Computed values

Formula  Symmetry  Theory  Calculated bandgap energy [eV]
ZrLa2CaSe6  Pnnm  r²SCAN  0.3
Pt4Ta3C  R-3m  r²SCAN  0.0
GaInNi2O5  P-1  r²SCAN+U  2.0
Cr2CoCuTe6  I41/amd  r²SCAN+rVV10  0.0
SnCs2GeCl6  R3m  HSEsol  2.4
Cd2HgTeSe2  Imm2  HSE06 with spin-orbit coupling  0.6
PbHf3O8  P-42m  HSE  3.4
Nb2ZrO5  P-1  r²SCAN  0.1